Simulation summary

6-atom Mo cluster on the bare m-WO3(001) surface, lowest-energy geometry found, no chemical reaction with the support
functional: rev-vdW-DF2
remark: the same calculation in r2SCAN+rVV10 missed its lab check; an atom lies within the surface; includes a change of depth between the clusters; rests on an intact structure that is metastable against reacting with the surface
energy to split into adsorbed clusters of 3 and 3 atoms: 0.30 eV

a 6-atom Zn cluster on θ-TaN(0001), with a full layer of NH in the places of the next N, lowest form found, unreacted with the surface
functional: r2SCAN+rVV10
remark: this method missed its lab check; includes a change of depth between the clusters; the program warned about an electronic state; the slab's magnetism may be an artefact; an idealized termination
energy to split into adsorbed clusters of 3 and 3 atoms: 2.37 eV

6-atom Rh nucleus on low-cristobalite SiO2(101) covered with 4.9 NH2 per nm², lowest-energy geometry found, no chemical reaction with the support
functional: rev-vdW-DF2
remark: the same calculation in r2SCAN+rVV10 missed its lab check; may include a change of the surface itself; rests on an intact structure that is metastable against reacting with the surface; the surface is metastable, as it has a lower form
energy to split into adsorbed clusters of 3 and 3 atoms: 3.13 eV